First-principles data

With rev-vdW-DF2, we obtain for Al(CH3)3 adsorbed on Al-terminated RuAl(100) precovered with 11.2 CO per nm² (1.07 nm² cell) (remark: it may split as it lands) a d(Al–C) in the adsorbate of 1.97 Å.